First-principles data

RPBE on rescaled r²SCAN geometries run on Mo3Si in Pm-3n, N trapped at a vacancy of Mo, N next to 1 Si and 3 Mo, including the vacancy's formation, N taken from N2 gas, removed Mo referred to the pure element (remark: not checked against measurements) finished: solution energy E_sol excluding zero-point energy = 3.03 eV, heat of solution with the ZPE correction calculated in r2SCAN = 3.04 eV
DFT (PBEsol) run on α-cristobalite SiO2(101) with 4.9 single silanols per nm², band of the O-H stretch of weakly hydrogen-bonded OH bonded to Si (2 modes per cell) at the reacting site after the step O-MoCl4* + SiH4 → O-MoHCl3* + SiH3Cl (earlier: MoCl5 binds at O-H and loses Cl as HCl), 1.6 nm² cell (remark: not checked against measurements; the product may have lower forms) finished: IR intensity per cell from the dynamic dipole normal to the surface = 240 km/mol